Computed values

Q: What does r2SCAN give for the Σ13 (510)[001] symmetric tilt grain boundary in rock-salt MgO (remark: from thin grains and few k-points, so it can be tenths of an eV off)?
A: The E_HO − E_VBM(bulk) is 0.02 eV and the lowest unoccupied level minus the bulk CBM is -1.56 eV.

Q: What does PBEsol give for the Σ13 (320)[001] symmetric tilt grain boundary in rutile TiO2 (remark: from thin grains and few k-points, so it can be tenths of an eV off; the two grains' band edges are offset, which narrows the gap; may depend on the cell's size)?
A: The E_HO − E_VBM(bulk) is -0.18 eV and the lowest unoccupied level minus the bulk CBM is -0.20 eV.

Task: estimate the r2SCAN result for the (331)/[1-10] symmetric tilt GB of rutile SnO2 (remark: from thin grains and few k-points, so it can be tenths of an eV off; the two grains' band edges are offset, which narrows the gap; a lower structure may exist).
Answer: E_HO − E_VBM(bulk) 0.26 eV and lowest unoccupied level minus the bulk CBM -0.01 eV

Q: What does r2SCAN give for the Σ75 (7-51)[11-2] symmetric tilt grain boundary in diamond-cubic C (remark: from thin grains and few k-points, so it can be tenths of an eV off; the cell has a built-in field)?
A: The E_HO − E_VBM(bulk) is -0.17 eV and the lowest unoccupied level minus the bulk CBM is 0.13 eV.

Task: estimate the r2SCAN result for monoclinic HfO2 with a (-101) twin boundary (remark: from thin grains and few k-points, so it can be tenths of an eV off).
Answer: E_HO − E_VBM(bulk) 0.06 eV and lowest unoccupied level minus the bulk CBM 0.01 eV